DFT results

MVS run on K2CdGe (Cmcm) finished: hole mass (harmonic mean over directions) = 0.952 m_e
TM run on Li2ThBi2 (P-3m1) finished: hole mass (harmonic mean over directions) = 0.270 m_e
r2SCAN meta-GGA run on CaSiSeO6 (P312) (remark: doubtful) finished: hole mass (harmonic mean over directions) = 4.802 m_e
rVV10 run on AsOI (P-1) finished: hole mass (harmonic mean over directions) = 1.351 m_e
AM05 run on Cs2CdTiO4 (I-4) (remark: doubtful) finished: hole mass (harmonic mean over directions) = 2.628 m_e
PBEsol+D3(BJ) run on Li2GeTe3 (Cm), Cm atomic arrangement finished: hole mass (harmonic mean over directions) = 0.733 m_e
r2SCAN meta-GGA run on ScNbO4 (scandium niobate) (Cmmm), uniaxial strain ∥ [100]: -0.8% finished: hole mass (harmonic mean over directions) = 2.043 m_e, energy relative to the unstrained cell = 1.165 meV/atom, uniaxial stress, positive in tension = -3.432 GPa
r2SCAN+D3(BJ) run on Al2SeS (P21/m) finished: hole mass (harmonic mean over directions) = 0.616 m_e, shear modulus (Hill average) = 19.34 GPa, Young's modulus (Hill average) = 48.35 GPa
r2SCAN+D3(BJ) run on Mo3SSe5 (Cm), ε_biax = +1.5% in the (001) plane finished: hole mass (harmonic mean over directions) = 0.898 m_e, energy relative to the unstrained cell = 3.016 meV/atom, mean in-plane stress, positive in tension = 1.708 GPa
MGGAC run on Li3SO4F (P-43m) (remark: doubtful) finished: hole mass (harmonic mean over directions) = 4.339 m_e
TPSS run on LiAsO2 (lithium metaarsenite) (P4/nmm) finished: hole mass (harmonic mean over directions) = 0.430 m_e, median energy of the optical transitions = 3.816 eV
rVV10 run on C5H8N4O4 (Cc) finished: hole mass (harmonic mean over directions) = 3.258 m_e